Calculated properties

Compound & Space group & Method & Remark & Result \\
\hline
AlIn4P3As2 & R3m, no. 160 & DFT (LDA) & - & single-crystal elastic constant C13 39.74 GPa; single-crystal elastic constant C33 130.2 GPa; single-crystal elastic constant C44 29.17 GPa; ν_H 0.292; empirical-model Hv 5.025 GPa; longitudinal sound speed in the polycrystalline material 4.824 km/s \\
Sn3Ge3N8 & P-6, no. 174 & DFT-PBE & - & single-crystal elastic constant C13 39.55 GPa; single-crystal elastic constant C33 267.9 GPa; single-crystal elastic constant C44 45.23 GPa \\
NiPt2Ti3Ge3 & I-4m2, no. 119 & DFT-PBE & - & single-crystal elastic constant C13 121.0 GPa; single-crystal elastic constant C33 215.3 GPa; single-crystal elastic constant C44 83.79 GPa; ν_H 0.310; longitudinal sound speed in the polycrystalline material 5.165 km/s; isotropic aggregate V_S 2.712 km/s \\
GaInSSe & P-6m2, no. 187 & rVV10 & - & single-crystal elastic constant C13 12.85 GPa; single-crystal elastic constant C33 41.01 GPa; single-crystal elastic constant C44 8.29 GPa; ν_H 0.279 \\
NbTaC2 & P-6m2, no. 187 & DFT-PBE & - & single-crystal elastic constant C13 135.0 GPa; single-crystal elastic constant C33 710.1 GPa; single-crystal elastic constant C44 60.70 GPa \\
CrMoCN & P3m1 & DFT-PBE & doubtful & single-crystal elastic constant C13 185.5 GPa; single-crystal elastic constant C33 810.0 GPa; single-crystal elastic constant C44 261.1 GPa; ν_H 0.225; longitudinal sound speed in the polycrystalline material 9.106 km/s; isotropic aggregate V_S 5.426 km/s \\
Cd2Zn3S3Se2 & R3m & DFT (LDA) & - & single-crystal elastic constant C13 47.43 GPa; single-crystal elastic constant C33 131.1 GPa; single-crystal elastic constant C44 21.07 GPa \\
Sn4SeS7 & P3m1, no. 156 & PBE+D3 & - & single-crystal elastic constant C13 13.49 GPa; single-crystal elastic constant C33 26.01 GPa; single-crystal elastic constant C44 9.77 GPa \\